* ZrAuCl6 (P-1, #2): DFT-PBEsol density of states within about 0.2 eV of the Fermi energy 0.566 states/eV per atom
* Sc3PTe2 (I4/mmm, #139), at the lattice parameters of In3PTe2: TM density of states within about 0.2 eV of the Fermi energy 0.529 states/eV per atom
* ScPd4CuGa2 (P4/mmm, #123): hybrid DFT (HSE06) density of states within about 0.2 eV of the Fermi energy 0.333 states/eV per atom
* ZrTaZn4 (F-43m, #216): DFT-PBEsol density of states within about 0.2 eV of the Fermi energy 1.006 states/eV per atom